- trigonal Ta2W3C2N3 (space group P3m1), (0001) biaxial strain, ε = -0.5%: DFT (PBEsol) V/N 10.3 Å^3/atom
- cubic PbSi3C4 (space group P-43m): PET-OMAD-S (machine-learned potential) V/N 12.0 Å^3/atom
- tetragonal ScAu2 (space group I4/mmm): PET-OMat-S (machine-learned potential) V/N 18.7 Å^3/atom
- orthorhombic NbW (space group Cmmm), at 3 GPa: DFT (PBEsol) V/N 16.2 Å^3/atom